wurtzite AlN in P63mc, As on N's site, charge +2, spin 1, about Cs symmetry, nucleus: N with 4 Al at 1.85 to 1.91 Å, 3.13 Å from the atom with the most spin, mean of 2 alike | HSE06 | principal ¹⁴N hyperfine value (smallest in size) 1.43 MHz | principal ¹⁴N hyperfine value (middle in size) 1.45 MHz | principal ¹⁴N hyperfine value (largest in size) 9.64 MHz | core-polarization part of the isotropic ¹⁴N hyperfine coupling -2.64 MHz
bare monoclinic-phase HfO₂ (1̄11) substrate, O atom (bonded to C, and to Hf of the surface; O-C 1.17 Å, O-surface Hf 2.48 Å; one of 2 alike) of intact adsorbed Mo(CO)6, adsorption density 0.76 nm⁻² | HSE06 ΔSCF on r²SCAN+rVV10 geometries (remark: its lab check passed, but had no case like this) | core-level O 1s binding energy (from the vacuum level of the adsorbate-free surface, calibrated to one measured line) 538.06 eV | core-level O 1s binding-energy shift (relative to the substrate's own line) 2.57 eV